First-principles data

r2SCAN run on HfO2 (polar orthorhombic Pca2₁) doped with Ba on 3.12% of the cation sublattice and charge-balanced by vacancies on 1.56% of O sites, (001) film, -1% biaxial strain, Hf31BaO63 SQS cell, homogeneous polarization switching via the tetragonal phase (remark: not checked against measurements) finished: activation barrier for ferroelectric switching = 93.9 meV per formula unit, total energy change on polarization reversal with the dopant configuration frozen = 55.4 meV per formula unit, spontaneous polarisation along c, taken as half the switched charge = 49.3 μC/cm2
r2SCAN run on polar orthorhombic (Pca21) ZrO2 with In on 6.25% of the cation sites and compensating vacancies on 1.56% of the O sites, stress-free, one quasi-random Zr30In2O63 cell, uniform polarization reversal through the tetragonal structure (remark: not checked against measurements) finished: activation barrier for ferroelectric switching = 30.2 meV per formula unit, total energy change on polarization reversal with the dopant configuration frozen = 0.9 meV per formula unit, spontaneous polarisation along c, taken as half the switched charge = 47.7 μC/cm2
LDA run on wurtzite AlN with Lu on 8.33% of the cation sites, (0001) film at -2% biaxial strain, one quasi-random Al44Lu4N48 cell, lowest unconstrained path found for polarization reversal in 48 formula units (remark: not checked against measurements) finished: activation barrier for ferroelectric switching = 86.6 meV per formula unit
r2SCAN+rVV10 run on HfO2 (polar orthorhombic Pca2₁) doped with Mg on 6.25% of the cation sublattice and charge-balanced by vacancies on 3.12% of O sites, all stresses relaxed to zero, one SQS model Hf30Mg2O62, homogeneous (not domain-wall) switching with polar and spacer layers swapped (remark: not checked against measurements; another path to the same state is lower) finished: activation barrier for ferroelectric switching = 117.8 meV per formula unit